First-principles data

Calculations on Pd4NiCoFe2P4 (space group No. 121) with PBEsol yield a longitudinal speed of sound in a polycrystal of 5.934 km/s, a transverse speed of sound in a polycrystal of 2.893 km/s and an elastic Debye temperature of 419.7 K.
Calculations on NiCoFe (space group No. 107) with PBEsol yield a longitudinal speed of sound in a polycrystal of 5.974 km/s, a transverse speed of sound in a polycrystal of 3.012 km/s and an elastic Debye temperature of 456.5 K.
Calculations on Ni3PdZn8 (space group Pm-3m) with MACE-MPA-0 (machine-learned potential) yield a longitudinal speed of sound in a polycrystal of 3.784 km/s, a transverse speed of sound in a polycrystal of 1.349 km/s and an elastic Debye temperature of 180.8 K.
Calculations on Sn2Ni (space group No. 225) with PET-OMat-S (machine-learned potential) yield a longitudinal speed of sound in a polycrystal of 3.522 km/s, a transverse speed of sound in a polycrystal of 1.647 km/s and an elastic Debye temperature of 201.0 K.
With PBEsol, we obtain for V2MgS2O4 (space group No. 12) a longitudinal speed of sound in a polycrystal of 5.350 km/s, a transverse speed of sound in a polycrystal of 2.966 km/s and an elastic Debye temperature of 392.7 K.
With HSE06, we obtain for VNbTi4Si4 (space group No. 83) a longitudinal speed of sound in a polycrystal of 7.972 km/s, a transverse speed of sound in a polycrystal of 4.676 km/s and an elastic Debye temperature of 629.5 K.
With PET-OMAD-S (machine-learned potential), we obtain for AlGa2InSbP3 (space group No. 6) a longitudinal speed of sound in a polycrystal of 5.008 km/s, a transverse speed of sound in a polycrystal of 2.732 km/s and an elastic Debye temperature of 317.5 K.
Calculations on Al2Y6N (space group No. 225) with SevenNet-l3i5 (machine-learned potential) yield a longitudinal speed of sound in a polycrystal of 4.788 km/s, a transverse speed of sound in a polycrystal of 2.041 km/s and an elastic Debye temperature of 237.3 K.
Calculations on InAl2Nb6C3 (space group No. 8) with PBEsol yield a longitudinal speed of sound in a polycrystal of 6.856 km/s, a transverse speed of sound in a polycrystal of 4.051 km/s and an elastic Debye temperature of 545.3 K.
Calculations on Au5Mn (space group No. 65) with PBEsol yield a longitudinal speed of sound in a polycrystal of 3.424 km/s, a transverse speed of sound in a polycrystal of 1.327 km/s and an elastic Debye temperature of 175.7 K.
With PBEsol, we obtain for Cs2I2S5O (space group Cm) a longitudinal speed of sound in a polycrystal of 2.473 km/s, a transverse speed of sound in a polycrystal of 1.393 km/s and an elastic Debye temperature of 150.8 K.
With rigid-ion Morse (force field), we obtain for Ba3SiO5 (space group P-43m) a longitudinal speed of sound in a polycrystal of 4.438 km/s, a transverse speed of sound in a polycrystal of 2.428 km/s and an elastic Debye temperature of 302.3 K.
With PET-OMAD-S (machine-learned potential), we obtain for Sc2RhZn (space group Fm-3m) a longitudinal speed of sound in a polycrystal of 5.125 km/s, a transverse speed of sound in a polycrystal of 2.549 km/s and an elastic Debye temperature of 331.7 K.
Calculations on KSr2Ca3 (space group P4/mmm) with PBEsol yield a longitudinal speed of sound in a polycrystal of 3.226 km/s, a transverse speed of sound in a polycrystal of 1.796 km/s and an elastic Debye temperature of 163.7 K.
With PET-OMat-S (machine-learned potential), we obtain for AgY2Mg (space group No. 225) a longitudinal speed of sound in a polycrystal of 3.994 km/s, a transverse speed of sound in a polycrystal of 2.108 km/s and an elastic Debye temperature of 237.8 K.
Calculations on Ta2HfO7 (space group No. 205) with PET-OMAD-S+D3(BJ) (machine-learned potential) yield a longitudinal speed of sound in a polycrystal of 3.696 km/s, a transverse speed of sound in a polycrystal of 2.083 km/s and an elastic Debye temperature of 258.2 K.